Computed values

Within DFT-PBEsol, elpasolite-type Cs2KAgF6 (remark: doubtful: the average over energy may be far from the value at the Fermi level itself, and can even change the other way) is found to have a N(E) within ~0.4 eV of E_F of 0.551 states/eV per atom.

Within LDA+SOC, Zr substituting for Th in ThB6 in Pm-3m (1 in 4) is found to have a N(E) within ~0.4 eV of E_F of 0.241 states/eV per atom.